DFT results

Formula, Space group, System, Functional, Remark, Result
Al3InPAsSb2, Cm, -, MACE-MPA-0 (machine-learned potential), -, formation energy -0.3 eV/atom
Os2S5, C2/m, -, DFT-PBEsol, -, calculated band gap 0.0 eV
PbSiTeO6, P312, cell parameters taken from PbGeTeO6, DFT (r2SCAN), -, static dielectric constant 21
CsBeAs, P6_3/mmc, -, DFT (r2SCAN), doubtful, mean electronic relative permittivity 6.774; long-wavelength refractive index (mean over directions) 2.603
Ge5SSe2Te2, R3m, "(0001) biaxial strain, ε = -1%", hybrid DFT (HSE06), -, calculated band gap 0.3 eV
LiScPtSn, F-43m, -, MACE-MPA-0 (machine-learned potential), -, formation energy -0.9 eV/atom
CaMgZn, I4mm, -, hybrid DFT (HSE06), doubtful: it relaxed to a cell whose proportions differ from the given one's by over 8%, formation energy -0.1 eV/atom
Zr6Cr3Ir2Pd, Cmmm, -, hybrid DFT (HSE06), -, net magnetic moment 0.3 μB/atom
chlorine azide, Cmc2_1, under 8 GPa, r2SCAN+D3(BJ), without LO-TO splitting, highest zone-center phonon frequency 2214 cm-1
Rb2CrH5, P4/mmm, -, HISS, not the ground state, hole mass (harmonic mean over directions) 1.090 m_e; shear modulus (Hill average) 14.41 GPa; Young's modulus (Hill average) 35.07 GPa; elastic constant C11 41.77 GPa; elastic constant C12 3.63 GPa; elastic constant C13 9.87 GPa
SnZn4Se5, Imm2, +1% biaxial strain in the (001) plane, PET-OMat-S (machine-learned potential), -, "energy relative to the unstrained cell 0.782 meV/atom; mean in-plane stress, positive in tension 0.480 GPa"
Ga5N4P, Imm2, -, DFT-PBEsol, -, shear modulus (Hill average) 87.31 GPa; Young's modulus (Hill average) 220.4 GPa; Poisson's ratio (Hill average) 0.262; Vickers hardness (empirical estimate) 13.18 GPa; longitudinal speed of sound in a polycrystal 6.925 km/s; transverse speed of sound in a polycrystal 3.933 km/s